Within r²SCAN, SrCaPt10 [Pmmm] (remark: metallic, and in good metals electrons carry most of the heat) is found to have a ratio of bulk to shear moduli (K/G) of 2.36, a longitudinal wave velocity of 4.25 km s⁻¹, a transverse sound velocity of 2.21 km s⁻¹, a Debye velocity of 2.48 km s⁻¹, a θ_Debye of 279 K and a κL,min of 0.69 W m⁻¹ K⁻¹. Ge1 Ni4 O8 V1 [#119] was studied in r²SCAN+U, where its theoretical band-gap energy equals 1.09 eV.